DFT-r2SCAN gives a random alloy of CuB(S0.1095Se0.8905)2 (space group I-42d) a mixing energy of 4.5 meV/atom, an interaction parameter of 0.093 eV per shared site, a density of 5.56 g/cm³ and a volume above Vegard's law of 0.0 %. DFT-HSE06 gives the (F_O + C_O) complex in monoclinic ZrO2 (remark: C_O–F_O(+7) may not be converged; shallow levels aren't counted) a highest stable charge of 7 e.